Computed values

At the r2SCAN+rVV10 level, the tetragonal (P42/nmc) phase of HfO₂ doped with Mg on 3.12% of cation sites, with 1.56% of the O sites vacant for charge compensation (clamped to the polar phase's (111) plane at +3% biaxial strain, in its own lowest orientation, one quasi-random Hf31MgO63 cell) (remark: the tetragonal cell is distorted, and is tetragonal only on average) shows an average Born effective charge of Mg of 2.25 e, an average Born effective charge of Hf of 5.13 e and an average Born effective charge of O of -2.56 e.

According to r2SCAN+rVV10, monoclinic (P21/c) ZrO2 with Mg on 3.12% of the cation sites and compensating vacancies on 1.56% of the O sites (clamped to the polar phase's (001) plane at -1% biaxial strain, in its own lowest orientation, one quasi-random Zr31MgO63 cell) has an average Born effective charge of Mg of 2.28 e, an average Born effective charge of Zr of 5.27 e and an average Born effective charge of O of -2.63 e.

At the r2SCAN+rVV10 level, magnesium-doped Hf₀.₅Zr₀.₅O₂, monoclinic P21/c polymorph, 6.25% cation-site substitution, 3.12% of O sites vacant as compensation (clamped to the polar phase's (001) plane at -2% biaxial strain, in its own lowest orientation, one quasi-random Hf15Zr15Mg2O62 cell) shows an average Born effective charge of Mg of 2.24 e, an average Born effective charge of Hf of 5.10 e, an average Born effective charge of Zr of 5.19 e and an average Born effective charge of O of -2.56 e.

According to r2SCAN+rVV10, tetragonal (P42/nmc) Hf0.5Zr0.5O2 with Mg on 3.12% of the cation sites and compensating vacancies on 1.56% of the O sites (clamped to the polar phase's (111) plane at +2% biaxial strain, in its own lowest orientation, one quasi-random Zr16Hf15MgO63 cell) (remark: the tetragonal cell is distorted, and is tetragonal only on average) has an average Born effective charge of Mg of 2.24 e, an average Born effective charge of Hf of 5.20 e, an average Born effective charge of Zr of 5.30 e and an average Born effective charge of O of -2.62 e.